Calculated properties

With r2SCAN+U shifted to the HSE06 gap, we obtain for PuCr2Ba3O9 (space group P-3m1, No. 164) a calculated absorption onset relative to the band gap of 0.03 eV, a direct optical absorption onset E_onset at 10 μm⁻¹ of 2.48 eV, a coefficient of direct absorption for 589 nm light of 0.00 per μm and a theoretical maximum power conversion efficiency of a 0.5 μm thick solar cell from direct absorption of 16.1 %.